Calculated properties

r2SCAN+rVV10 predicts that structurally rearranged OH-functionalized amorphous InGaZnO4 that has adsorbed 6.9 HCl molecules per square nanometer (1.16 nm² surface cell) (remark: a rebuilt layer, which a real surface needn't reach; from a provisional projection; one patch of a glass that a learned potential made) has a mean ICOHP per surviving Zn–O back bond on the modified surface (lifted surface Zn bonded to 2 of the added Cl atoms) of -1.97 eV.